First-principles data

With LDA, we obtain for SrTiO₃ (perovskite, 8 f.u. cell, 3 Zr in place of Ti) (1 SQS cell, stress = 0) (remark: not checked against measurements) an E − 0.625 E(perovskite SrTiO₃) − 0.375 E(perovskite SrZrO₃) of 82.3 meV per formula unit.